Calculated properties

Q: What does DFT-PBEsol give for Ba4ZrTaRu2O12 (space group R-3m)?
A: The largest local spin magnetic moment μ_spin is 0.872 μB.

Q: What does DFT (r2SCAN) give for La4Ti3O12 (space group R-3) (+3.6% shear strain between [11-20] and [1-100])?
A: The average electron effective mass is 1.64 m₀.

Task: estimate the DFT (r2SCAN) result for Cr3NbHf2N6 (space group P3m1).
Answer: lattice constant a 3.093 Å, unit cell dimension c 14.75 Å, D_calc 9.376 g/cc and ⟨dNN⟩ 2.148 Å

Task: estimate the hybrid DFT (HSE06) result for Nb2VCr (space group P4/mmm).
Answer: min. optical phonon freq. at Γ (imag. as negative) 110.5 cm-1